Calculations on MoTaSi2 (R-3m) with DFT (PBE) yield a (ρλ)_avg over directions of 8.050 10⁻¹⁶ Ω m², a (ρλ)_ab of 8.131 10⁻¹⁶ Ω m², a (ρλ)_c of 7.893 10⁻¹⁶ Ω m², a ν_H of 0.388, a v_L (polycrystal) of 5.111 km/s and a speed of sound (shear waves, polycrystal) of 2.190 km/s. With DFT (PBEsol), we obtain for IrRhCo2 (P3m1) a (ρλ)_avg over directions of 6.310 10⁻¹⁶ Ω m², a (ρλ)_ab of 5.946 10⁻¹⁶ Ω m² and a (ρλ)_c of 7.191 10⁻¹⁶ Ω m². Calculations on CrP2 (chromium diphosphide) (P6/mmm) with DFT (PBEsol) (remark: not the ground state) yield a (ρλ)_avg over directions of 5.410 10⁻¹⁶ Ω m², a (ρλ)_ab of 5.662 10⁻¹⁶ Ω m² and a (ρλ)_c of 4.968 10⁻¹⁶ Ω m². With DFT (PBE), we obtain for NiAgPt2 (P4/mmm) (on the lattice of NiAgCu2) a (ρλ)_avg over directions of 6.321 10⁻¹⁶ Ω m², a (ρλ)_ab of 5.977 10⁻¹⁶ Ω m² and a (ρλ)_c of 7.141 10⁻¹⁶ Ω m². With DFT (PBEsol), we obtain for NiCuAl (P3m1) a (ρλ)_avg over directions of 8.649 10⁻¹⁶ Ω m², a (ρλ)_ab of 8.883 10⁻¹⁶ Ω m², a (ρλ)_c of 8.216 10⁻¹⁶ Ω m², a ν_H of 0.328, a v_L (polycrystal) of 5.774 km/s and a speed of sound (shear waves, polycrystal) of 2.923 km/s. With DFT (PBEsol), we obtain for TiCuAl2 (P4/mmm) a (ρλ)_avg over directions of 13.08 10⁻¹⁶ Ω m², a (ρλ)_ab of 15.80 10⁻¹⁶ Ω m², a (ρλ)_c of 9.736 10⁻¹⁶ Ω m², a ν_H of 0.235, a v_L (polycrystal) of 6.968 km/s and a speed of sound (shear waves, polycrystal) of 4.102 km/s. With DFT (PBEsol), we obtain for PdFe (R-3m) (remark: doubtful) a (ρλ)_avg over directions of 8.092 10⁻¹⁶ Ω m² and a (ρλ)_ab of 6.870 10⁻¹⁶ Ω m². Calculations on Hf2VCN2 (I4mm) with DFT (PBEsol) (remark: not the ground state) yield a (ρλ)_avg over directions of 9.175 10⁻¹⁶ Ω m², a (ρλ)_ab of 7.143 10⁻¹⁶ Ω m² and a (ρλ)_c of 21.27 10⁻¹⁶ Ω m². Calculations on NbW3 (Pm-3m) (in the NbZn3 lattice) with DFT (PBEsol) yield a (ρλ)_avg over directions of 4.041 10⁻¹⁶ Ω m². Calculations on AlB2-type yttrium diboride (P6/mmm) with DFT (PBEsol) yield a (ρλ)_avg over directions of 11.20 10⁻¹⁶ Ω m², a (ρλ)_ab of 10.15 10⁻¹⁶ Ω m², a (ρλ)_c of 14.13 10⁻¹⁶ Ω m², a ν_H of 0.145, a v_L (polycrystal) of 8.656 km/s and a speed of sound (shear waves, polycrystal) of 5.579 km/s. With DFT (PBEsol), we obtain for LuFe2B2C (I4/mmm) a (ρλ)_avg over directions of 13.20 10⁻¹⁶ Ω m², a (ρλ)_ab of 12.56 10⁻¹⁶ Ω m² and a (ρλ)_c of 14.69 10⁻¹⁶ Ω m². Calculations on gamma-molybdenum monocarbide with DFT (PBE) yield a (ρλ)_avg over directions of 16.75 10⁻¹⁶ Ω m², a (ρλ)_ab of 15.62 10⁻¹⁶ Ω m², a (ρλ)_c of 19.57 10⁻¹⁶ Ω m², a ν_H of 0.215, a v_L (polycrystal) of 8.857 km/s and a speed of sound (shear waves, polycrystal) of 5.337 km/s. Experiment gives MoC (hexagonal) a Poisson's ratio of 0.204.